Compound & Case & Method & Remark & min. Ga-O bond distance [angstrom] & d_max(Ga–O) [angstrom] & r(Ga_surf–Cl_ads) [angstrom] \\
\hline
amorphous InGaZnO4 with a surface OH density of 6.9 nm⁻² & surface Ga atom (bonded to 4 O, and to Cl of the adsorbate; 1.0 Å below the adsorbate-free surface's top heavy atom) beside the adsorbed product of the step O-H* + HfCl4 → O-HfCl3* + HCl, coverage 0.86 × 10¹⁴ cm⁻² & r2SCAN+rVV10 & one small patch, and a learned potential made the glass; the surface is metastable, as it has a lower form; the product may have lower forms & 1.83 & 1.91 & 2.61 \\